First-principles data

Q: What does HSE06 give for Sc4InAl in #187 (shear strain of +1.5% between the [0001] and [1-100] directions)?
A: The calculated bandgap is 0.00 eV.